{"formula": "Gd3Os", "sg": "Pnma", "xc": "r²SCAN", "ρ_calc [g/cm3]": 10.06, "decomposition energy ΔEd (compound minus competing phases) [meV per atom]": -7, "electronic density of states at the Fermi level N(EF) [per eV per atom]": 0.68}
{"formula": "Ag2ZnSnS4 (001) on a SrO2 (001) substrate", "xc": "r2SCAN+rVV10", "work per unit area to separate the interface into two free surfaces [J/m^2]": 0.418, "shortest interatomic distance across the interface [Å]": 2.61, "interface dipole Δ [eV]": 0.467}
{"formula": "OsP2 (101) covered by NdMg2 (100)", "xc": "r2SCAN+rVV10 with HSE06 band edges", "remark": "this method failed a lab check: a barrier's change between two metals on one substrate; 4f levels left out", "n-type Schottky barrier [eV]": 0.814, "p-type Schottky barrier [eV]": 0.562}
{"formula": "LaCuO2 (11-20)/BaCu2O2 (112) heterostructure", "xc": "r2SCAN+rVV10 with HSE06 band edges", "valence band discontinuity ΔEv (positive if higher in the film) [eV]": -0.672, "conduction band discontinuity ΔEc (positive if higher in the film) [eV]": 0.561}
{"formula": "Au (110) on an AgSbF6 (110) substrate", "xc": "r2SCAN+rVV10", "shortest interatomic distance across the interface [Å]": 2.48, "interface dipole Δ [eV]": -2.96}
{"formula": "Ag (111) on a GeSb2Te4 (0001) substrate", "xc": "r2SCAN+rVV10", "shortest interatomic distance across the interface [Å]": 2.78, "interface dipole Δ [eV]": 0.300}
{"formula": "1L-TiS3/ZrTe2 interface", "xc": "r2SCAN+rVV10 with HSE06 band edges", "remark": "this method failed a lab check: a barrier's change between two contacts, against spectra", "n-type Schottky barrier [eV]": 0.413, "p-type Schottky barrier [eV]": 0.702}
{"formula": "LaCuO2 (01-12)/InP (100) heterostructure", "xc": "r2SCAN+rVV10 with HSE06 band edges", "valence band discontinuity ΔEv (positive if higher in the film) [eV]": -1.49, "conduction band discontinuity ΔEc (positive if higher in the film) [eV]": 0.944}
{"formula": "Fm-3m Au(111) on I4/mmm Sr4As2O(101), fit 2", "xc": "r2SCAN+rVV10", "remark": "this method failed a lab check: work of separation", "work per unit area to separate the interface into two free surfaces [J/m^2]": 1.38}
{"formula": "BAs (111)A/TiO2 (110) [P4_2/mnm] heterostructure, coincidence cell 2", "xc": "r2SCAN+rVV10 with HSE06 band edges", "valence band discontinuity ΔEv (positive if higher in the film) [eV]": 2.96, "conduction band discontinuity ΔEc (positive if higher in the film) [eV]": 1.34}
{"formula": "TbN (100) on a SrTiO3 (100) substrate", "xc": "r2SCAN+rVV10", "work per unit area to separate the interface into two free surfaces [J/m^2]": 1.41, "shortest interatomic distance across the interface [Å]": 2.00, "interface dipole Δ [eV]": -1.37}
{"formula": "ScS (100) on a MoSi2 (001) substrate", "xc": "r2SCAN+rVV10", "work per unit area to separate the interface into two free surfaces [J/m^2]": 1.84, "shortest interatomic distance across the interface [Å]": 2.70, "ΔΦ (film relative to the substrate) [eV]": -1.69}
{"formula": "PbTe (110)/Si (110) heterostructure, coincidence cell 2", "xc": "r2SCAN+rVV10 with HSE06 band edges", "valence band discontinuity ΔEv (positive if higher in the film) [eV]": 0.0471, "conduction band discontinuity ΔEc (positive if higher in the film) [eV]": -0.683}
{"formula": "Immm K2PtS2(001) on I-42d CuInS2(101)", "xc": "r2SCAN+rVV10 with HSE06 band edges", "valence band discontinuity ΔEv (positive if higher in the film) [eV]": 0.595, "conduction band discontinuity ΔEc (positive if higher in the film) [eV]": 1.81}
{"formula": "ZrGe/SiGe (001) interface", "xc": "r²SCAN", "interfacial energy σ [J/m^2]": 1.34}
{"formula": "cubic CdS (110) covered by TiAl3 (001), coincidence cell 2", "xc": "r2SCAN+rVV10 with HSE06 band edges", "remark": "this method failed a lab check: a barrier's change between two metals on one substrate", "n-type Schottky barrier [eV]": -0.0535, "p-type Schottky barrier [eV]": 2.16}
{"formula": "CaMoO4 (001)/CaTe (100) heterostructure", "xc": "r2SCAN+rVV10 with HSE06 band edges", "valence band discontinuity ΔEv (positive if higher in the film) [eV]": -4.09, "conduction band discontinuity ΔEc (positive if higher in the film) [eV]": -1.29}
{"formula": "Pt(001) on GeO2(100) (rutile structure)", "xc": "r2SCAN+rVV10", "equilibrium interfacial distance d0 [Å]": 2.32}
{"formula": "Cd2NSb3Sn2", "sg": "C2", "xc": "r²SCAN", "G-modulus [GPa]": 21, "modulus of elasticity [GPa]": 55}
{"formula": "cubic LaAlO3 (110) covered by WSi2 (101), coincidence cell 2", "xc": "r2SCAN+rVV10 with HSE06 band edges", "remark": "this method failed a lab check: a barrier's change between two metals on one substrate", "n-type Schottky barrier [eV]": 0.563, "p-type Schottky barrier [eV]": 4.31}
{"formula": "Na (100) on an Ir4Si5 (001) substrate", "xc": "r2SCAN+rVV10", "work per unit area to separate the interface into two free surfaces [J/m^2]": 1.50, "shortest interatomic distance across the interface [Å]": 2.83, "ΔΦ (film relative to the substrate) [eV]": -2.06}
{"formula": "CaGeN2 (100) covered by Co2Si (100)", "xc": "r2SCAN+rVV10 with HSE06 band edges", "remark": "this method failed a lab check: a barrier's change between two metals on one substrate", "n-type Schottky barrier [eV]": 2.33, "p-type Schottky barrier [eV]": 1.68}
{"formula": "CaMg2N2 (0001) on a Cu2O (111) substrate", "xc": "r2SCAN+rVV10", "work per unit area to separate the interface into two free surfaces [J/m^2]": 1.60, "shortest interatomic distance across the interface [Å]": 1.90, "interface dipole Δ [eV]": -1.74}
{"formula": "Pnma La2TiO5(100) on R-3m NaHoS2(10-14), fit 2", "xc": "r2SCAN+rVV10", "work per unit area to separate the interface into two free surfaces [J/m^2]": 1.25, "shortest interatomic distance across the interface [Å]": 2.07, "interface dipole Δ [eV]": -0.102}
{"formula": "KAs (001)/MgBr2 (0001) heterostructure", "xc": "r2SCAN+rVV10 with HSE06 band edges", "valence band discontinuity ΔEv (positive if higher in the film) [eV]": 5.45, "conduction band discontinuity ΔEc (positive if higher in the film) [eV]": 1.34}
{"formula": "V2AlC (0001) on a LuTaO4 (010) substrate", "xc": "r2SCAN+rVV10", "remark": "this method failed a lab check: work of separation", "work per unit area to separate the interface into two free surfaces [J/m^2]": 2.04}
{"formula": "P-3m1 TiS2(0001) on C2/m NiPS3(001)", "xc": "r2SCAN+rVV10", "work per unit area to separate the interface into two free surfaces [J/m^2]": 0.344, "shortest interatomic distance across the interface [Å]": 3.64, "interface dipole Δ [eV]": 0.285}
{"formula": "KNdS2 (0001) on a WSe2 (0001) substrate", "xc": "r2SCAN+rVV10", "work per unit area to separate the interface into two free surfaces [J/m^2]": 0.205, "shortest interatomic distance across the interface [Å]": 3.31, "interface dipole Δ [eV]": -1.15}
{"formula": "Hg0.1875Cd0.8125Te/Hg0.625Zn0.375Te on CdTe(001)", "xc": "HSE06 + SOC", "conduction band discontinuity ΔEc (positive if higher in the second layer) [eV]": -0.358, "valence band discontinuity ΔEv (positive if higher in the first layer) [eV]": -0.274, "calculated band gap of the first layer [eV]": 0.919, "calculated band gap of the second layer [eV]": 0.287}
{"formula": "V5Si3 (110) on an Ag2BaSnS4 (001) substrate", "xc": "r2SCAN+rVV10", "shortest interatomic distance across the interface [Å]": 2.29, "interface dipole Δ [eV]": -0.913}
{"formula": "Fm-3m Pt(111) on P63/mmc C(0001), fit 2", "xc": "r2SCAN+rVV10", "work per unit area to separate the interface into two free surfaces [J/m^2]": 0.589, "shortest interatomic distance across the interface [Å]": 3.28, "ΔΦ (film relative to the substrate) [eV]": 1.48}
{"formula": "P42/nmc ZrO2(001) on P63mc ZnO(10-10)", "xc": "r2SCAN+rVV10 with HSE06 band edges", "valence band discontinuity ΔEv (positive if higher in the film) [eV]": -1.34, "conduction band discontinuity ΔEc (positive if higher in the film) [eV]": 1.83}